formula; space group; theory; result
C4MgO12Zn3; No. 148; r²SCAN; bulk modulus B 126 GPa
Ba4CaSe5; No. 166; r²SCAN+rVV10; "modulus of rigidity 24.7 GPa; Young's modulus 62.1 GPa; transverse contraction ratio 0.26; volumetric mass density 4.82 g/cm^3; bulk modulus B 42.6 GPa; universal elastic anisotropy index 0.96"
hexagonal InO3Tb; No. 185; r²SCAN; "electric field gradient (EFG) Vzz at indium nuclei -13.6 ×10²¹ V/m²; asymmetry parameter of the electric field gradient at In 0.03; magnitude of the In quadrupole coupling constant 253 MHz; frequency of the uppermost In NQR line 42.2 MHz"
HoILi2O6; No. 148; r²SCAN; formation energy from the elements -1.9 eV per atom
Ca2CuIrO6; No. 2; r²SCAN; cell volume per atom 12 Å³/atom
LaS6Y5; No. 12; r²SCAN; bulk modulus B0 97 GPa
NpO4Tl2; No. 139; r²SCAN; "E_hull 0.0 meV/atom; cohesive energy per atom 4.97 eV per atom; volumetric mass density 9.04 g/cm^3; ΔHf (incl. SOC) -2.109 eV per atom"
Ga2NiY; No. 63; r²SCAN; "elastic tensor component C44 57.8 GPa; elastic tensor component C55 98.7 GPa; elastic tensor component C66 45.5 GPa"
InPt2S3; No. 164; r²SCAN; "electric field gradient (EFG) Vzz at indium nuclei -8.01 ×10²¹ V/m²; asymmetry parameter of the electric field gradient at In 0.00; magnitude of the In quadrupole coupling constant 149 MHz; frequency of the uppermost In NQR line 24.9 MHz; electric field gradient (EFG) Vzz at sulfur nuclei -4.75 ×10²¹ V/m²; asymmetry parameter of the electric field gradient at S 0.47"
Ag5Br6; No. 12; r²SCAN+rVV10; "position of the reflectivity dip 710 nm; reflectivity at the bottom of the spectral dip 5 %"
Ba2Au2Ga; C2/m; r²SCAN; "bare plasma frequency ωpl 2.35 eV; RMS Fermi velocity 3.29 ×10⁵ m/s; ρλ 32.9 ×10⁻¹⁶ Ω m²; lowest free-carrier plasma energy 1.68 eV; maximum Drude plasma frequency 2.77 eV; ρ0λ along the best axis 28.1 ×10⁻¹⁶ Ω m²"
InLa2Pd9; No. 65; r²SCAN; "magnitude of the In quadrupole coupling constant 300 MHz; frequency of the uppermost In NQR line 46.7 MHz"
AuCoLa8Rh2; No. 10; r²SCAN; "bare plasma frequency ωpl 2.01 eV; RMS Fermi velocity 2.60 ×10⁵ m/s; ρλ 34.5 ×10⁻¹⁶ Ω m²; lowest free-carrier plasma energy 1.71 eV; maximum Drude plasma frequency 2.35 eV; ρ0λ along the best axis 27.2 ×10⁻¹⁶ Ω m²"
H2O5Pa2; No. 65; r²SCAN shifted to the HSE06 gap + SOC; "RI at 589 nm (along a) 1.90; index of refraction along b at a wavelength of 589 nm 2.04; real part of the refractive index for E ∥ c at 589 nm 2.07"
B2Nb5P; No. 140; r²SCAN; "ε′(633 nm) 3.2; ε2 at 633 nm 23"
Pd2RhY4; No. 166; r²SCAN; resistivity–mean free path product along the worst axis 19.6 ×10⁻¹⁶ Ω m²